Computed values

O3TaTl (space group #148) by PBE -> volume 20.8 Å³ per atom
pyrite-type lead dioxide (space group #205) by r2SCAN -> shear modulus 65 GPa, Young's modulus 172 GPa
Au2BiU2 (space group #139) by PBE -> calculated band gap 0.00 eV
BeH3Li (space group #148) by r2SCAN -> electronic permittivity by r2SCAN 3.04
CuPd3Sn8 (space group #221) by r2SCAN -> magnetic moment 0.00 μB per atom
As7Lu2Ni12 (space group #174) by r2SCAN -> formation energy -0.53 eV per atom
As3K2SbTe2 (space group #1) by r2SCAN+rVV10 (remark: the crystal is unstable) -> energy given off on taking up O2 5.16 eV per molecule
VMo2O6 (space group P42/mnm) by r2SCAN -> largest atomic moment 1.14 μB, magnetisation 0.00 T, size of the spin polarisation at Fermi level 0.0 %, lead of parallel spins over the best other order -21 meV per magnetic atom
BiO6Tb3 (space group #146) by r2SCAN (remark: 4f moments left out) -> magnetic moment 0.00 μB per atom
LiSe2Sn (space group #166) by r2SCAN+rVV10 -> formation energy -0.80 eV per atom
Al3O6Rh (space group #148) by r2SCAN+rVV10 -> volume 9.0 Å³ per atom
titanium trihydride (space group #58) by r2SCAN -> magnetic moment 0.00 μB per atom
K2O10S3 (space group #5) by r2SCAN+rVV10 -> formation energy -1.64 eV per atom
HgRb2S4Si (space group #121) by DD-RSH-CAM with spin-orbit coupling -> calculated excess of the least direct gap over the band gap by DD-RSH-CAM 0.19 eV
F6KNi (space group #166) by r2SCAN+U -> largest atomic moment 0.15 μB, magnetisation 0.11 T, size of the spin polarisation at Fermi level 100 %, lead of parallel spins over the best other order 23 meV per magnetic atom
α-uranium trioxide (space group #164) by r2SCAN+U -> bulk modulus 186 GPa
CsF2Tl (space group #166) by HSE06 -> calculated least direct gap 4.91 eV
LuAuGe (space group F-43m) by HSE06 -> calculated band gap 0.27 eV
inverse spinel nickel manganite (space group #74) by PBE -> largest atomic moment 3.47 μB, magnetisation 0.00 T, size of the spin polarisation at Fermi level 100 %, lead of parallel spins over the best other order -143 meV per magnetic atom; vs lab value: NiMn2O4 (Fd-3m): saturation moment per atom 0.0943 μB (cation distribution parameter y = 0.80)
AgF4Mn (space group #14) by PBE -> volume 14.7 Å³ per atom
GdIrSn (space group #189) by r2SCAN -> volume 21.4 Å³ per atom
ZrTe (space group P63/mmc) by r2SCAN -> density 7.51 g/cm³, cohesive energy 4.96 eV/atom, states at Fermi level 0.34 per eV per atom
GaLaN2 (space group #122) by r2SCAN -> formation energy -0.96 eV per atom
HgK4P2 (space group #166) by PBE -> formation energy -0.40 eV per atom